DFT results

When Sr3Ni (space group P6322, #182) is calculated with PBEsol+DMFT, the maximum long-time d-shell magnetic moment in the paramagnetic phase is 0.000 Bohr magnetons, the largest instantaneous d-shell moment m_inst is 0.768 Bohr magnetons and the quasiparticle mass renormalization is 1.013.

We ran GW (G0W0 from PBE) on rocksalt RbF (ε_[001] = +1%, uniaxial) and found that its calculated direct band gap is 9.148 eV. Measurements on unstrained RbF (rock salt, Fm-3m) find a band gap of 10.3 eV (mostly low-temperature values).

When Cs3NbSe2Te2 (space group Fmm2, #42) is calculated with DFT-PBEsol, the hole conductivity effective mass (directional harmonic mean) is 1.215 m₀.

When C10H6As4O4 (space group Fmmm, #69) is calculated with rev-vdW-DF2, the electronic density of states near the Fermi level (within about 0.4 eV) is 0.061 states/eV per atom.

We ran DFT-PBEsol on CuS (space group P3m1) and found that its calculated bandgap energy is 0.0 eV.

We ran DD-r2SCANH on Ca2TeF2 (space group P-3m1, #164) ((11-20)-plane biaxial strain: -0.5%) and found that its calculated direct band gap is 3.299 eV.

When CaCoNiSi2 (space group Imma) is calculated with SCAN, the electronic density of states near the Fermi level (within about 0.4 eV) is 0.550 states/eV per atom.

We ran SevenNet-0 (machine-learned potential) on Lu2SbO2 (space group I4/mmm, #139) (remark: without LO-TO splitting) and found that its highest phonon wavenumber at q = 0 (without LO–TO splitting) is 455 cm-1.

When CuCr2SnO6 (space group R3, #146) is calculated with BEEF-vdW, the magnetization M is 0.5 μB per atom.

When MoPt (space group Pmma) (+1% uniaxial strain along [100]) is calculated with MEAM (force field), the cell volume per atom is 15 A^3/atom.

We ran LDA (VWN) on Sn3Cl4Br2 (space group P-3m1) and found that its CBM effective mass is 0.60 m₀.

When CeZnMg (space group P63/mmc, #194) is calculated with DFT-HSE06, the calculated bandgap energy is 0.0 eV.

When MgB2GeN4 (space group I-42m, #121) is calculated with SG4, the c13 is 174.9 GPa, the c33 is 466.7 GPa, the c44 is 166.7 GPa, the ν_VRH is 0.259, the polycrystalline longitudinal sound velocity is 10.12 km s⁻¹ and the shear sound speed (polycrystalline) is 5.773 km s⁻¹.

When Pd3Au2Sn3 (space group R-3m, #166) is calculated with DFT-PBEsol, the wavenumber of the lowest-lying optical phonon at the Brillouin zone centre (negative if imaginary) is -35.95 cm-1.

When W2Ru6SiGe3 (space group I4mm, #107) is calculated with DFT (LDA), the electronic density of states near the Fermi level (within about 0.4 eV) is 0.503 states/eV per atom.

We ran DFT-HSE06 on Cu2Au3Ge (space group Cmmm, #65) (in the unit cell of Cu2Au3Sn) and found that its B_0 is 86 GPa.

We ran revTPSS on Mg2Y3 (space group P4/mmm, #123) (3 GPa) and found that its electronic density of states near the Fermi level (within about 0.2 eV) is 1.279 states/eV per atom.

When Pd2PtC2 (space group C2) (-4.5% biaxial strain in the (010) plane) is calculated with DFT-HSE06, the cell volume per atom is 12 A^3/atom.

We ran DFT-r2SCAN on In3Al3As2Sb4 (space group P3m1, #156) and found that its Voigt–Reuss–Hill shear modulus is 28.08 GPa, its VRH-averaged elastic modulus E is 71.73 GPa, its c11 is 93.96 GPa, its c12 is 38.82 GPa, its c13 is 26.33 GPa and its c33 is 112.1 GPa.

When a sheet of WMoO6 (-1% biaxial strain in its plane) is calculated with DFT-PBEsol, the ΔE vs. the undeformed cell is 3.024 meV/atom and the mean in-plane 2D stress (positive = tensile) is -2.428 N/m.

We ran DFT-r2SCAN on KScSSe (space group R3m, #160) and found that its B_0 is 49 GPa.

When RbAlSbH (space group P63mc, #186) is calculated with PET-OMAD-S (machine-learned potential), the c44 is 16.32 GPa, the ν_VRH is 0.232, the polycrystalline longitudinal sound velocity is 3.679 km s⁻¹, the shear sound speed (polycrystalline) is 2.173 km s⁻¹ and the Θ_D (elastic) is 240.0 K.

When Ba4AsBr5 (space group Immm) is calculated with DFT-PBEsol, the Voigt–Reuss–Hill shear modulus is 11.27 GPa, the VRH-averaged elastic modulus E is 29.00 GPa, the ν_VRH is 0.287, the polycrystalline longitudinal sound velocity is 2.935 km s⁻¹ and the shear sound speed (polycrystalline) is 1.604 km s⁻¹.

We ran DFT-PBEsol on Cs3MoO3Br3 (space group R3, #146) and found that its hole conductivity effective mass (directional harmonic mean) is 1.477 m₀.